compound & symmetry & functional & result \\
\hline
NiHf2S4 & Fd-3m & DFT (r2SCAN) & plasmonic quality factor −ε_1/ε_2 at 633 nm 0.08; percentage of solar radiation absorbed by an opaque slab 57 %; light transmittance τ_v of a 10 nm layer 56 %; mean imaginary part of the interband dielectric function from 800 to 2500 nm 21 \\
Tl2CuMnCl6 & I4/m & r2SCAN+U & mean atomic volume 24 Å3/atom \\
Mg16ZnAl12 & I-43m & DFT (r2SCAN) & intraband plasma frequency 4.57 eV; √⟨v_F²⟩ 7.04 ×10⁵ m/s; ρλ 18.0 ×10⁻¹⁶ Ω m² \\
HgPtO2 & R-3m & DFT (r2SCAN) & mean Bader atomic volume of mercury 28.4 Å^3; mean Bader atomic volume of platinum 14.0 Å^3; mean Bader atomic volume of oxygen 11.6 Å^3 \\
Fe2GaSi & Pm-3m & DFT (r2SCAN) & unscreened Drude plasma frequency ħω_p 4.87 eV; lowest plasmon excitation energy 21.74 eV; percentage of solar radiation absorbed by an opaque slab 49 %; light transmittance τ_v of a 10 nm layer 26 %; mean imaginary part of the interband dielectric function from 800 to 2500 nm 8.1 \\
CaYPdPt & Amm2 & DFT (r2SCAN) & elastic modulus c44 25.4 GPa; elastic modulus c55 40.2 GPa; elastic modulus c66 43.2 GPa \\
Y2PtSe & R-3m & DFT (r2SCAN) & resistivity–mean free path product along the worst axis 18.0 ×10⁻¹⁶ Ω m² \\
Sr2RhIrO6 & C2/m & DFT (r2SCAN) & net magnetic moment μ 0.2 μB per atom \\
Fr2PdI2Cl4 & I4/mmm & r2SCAN+rVV10 & m_e* 0.23 mₑ \\
Nb3WIr4 & Pmmm & DFT (r2SCAN) & mean imaginary part of the interband dielectric function from 800 to 2500 nm 26 \\
YSc2HfRh4 & R-3m & DFT (r2SCAN) & wavelength of the reflectance dip 420 nm; reflectance R(λ_dip) 31 % \\
Ni5AuGa4 & P4/mmm & DFT (r2SCAN) & intraband plasma frequency 6.15 eV; √⟨v_F²⟩ 6.32 ×10⁵ m/s; ρλ 8.46 ×10⁻¹⁶ Ω m²; ω_p,min 5.70 eV; Drude plasma energy (maximum over directions) 6.37 eV; resistivity–mean free path product along the best axis 7.78 ×10⁻¹⁶ Ω m² \\
YCoB5O10 & P21/c & r2SCAN+U & Pugh's ratio B/G 2.42; P-wave velocity V_P 7.99 km s⁻¹; sound velocity v_T (shear mode) 4.12 km s⁻¹; average sound velocity 4.61 km s⁻¹; Debye temperature (Θ_D) 662 K; κ_L,min 2.1 W/(m K) \\
TiVMoAl & F-43m & DFT (r2SCAN) & Im ε_inter at ħω = 0.5 eV 38; Im ε_inter at ħω = 0.75 eV 61; Im ε_inter at ħω = 1 eV 49; Im ε_inter at ħω = 1.25 eV 41; Im ε_inter at ħω = 1.5 eV 38; Im ε_inter at ħω = 2 eV 24 \\
Ag2Au6Ge & Cmmm & hybrid DFT (HSE06) & theoretical VBM–CBM gap 0.0 eV \\
BaNi(SeO4)2 & R-3 & r2SCAN+U & magnetic moment at the Ni site 1.73 μ_B \\
Ca3Ni4As4 & Pmmm & DFT (r2SCAN) & electronic density of states at the Fermi level N(E_F) 0.50 per eV per atom \\
Sr4Fe6O13 & Iba2 & hybrid DFT (HSE06) & theoretical E_g^dir 2.41 eV \\
TaGa2Al & I4/mmm & DFT (r2SCAN) & optical absorption per unit volume of a small spherical particle in water between 400 and 700 nm 5.7 μm²/μm³; optical absorption per unit volume of a small spherical particle in water between 700 and 1350 nm 1.9 μm²/μm³ \\
ZrTiGa2 & Pmmm & DFT (r2SCAN) & V_zz(Zr) -2.68 ×10²¹ V/m²; EFG asymmetry parameter η at the Zr site 0.99; magnitude of C_Q(Zr) 11.4 MHz; highest NQR transition frequency for Zr 3.02 MHz; V_zz(Ti) 2.03 ×10²¹ V/m²; EFG asymmetry parameter η at the Ti site 0.16 \\
La6Ge2SiTe3 & C2/m & r2SCAN+rVV10 & mean atomic volume 33 Å3/atom \\
W3MoCr4 & P4/mmm & DFT (r2SCAN) & Bader partial charge averaged over W sites -0.26 e; Bader partial charge averaged over Mo sites -0.13 e; Bader partial charge averaged over Cr sites 0.23 e \\
Yb3Ni13B2 & P6/mmm & DFT (r2SCAN) & n(B 2p) per atom summed over filled states 2.6; mean energy of the filled boron 2p states measured from the Fermi level -4.47 eV \\
Sr8As5Br & I-4 & r2SCAN+rVV10 & Sr–As nearest-neighbor distance 3.06 Å; Sr–Br nearest-neighbor distance 3.24 Å \\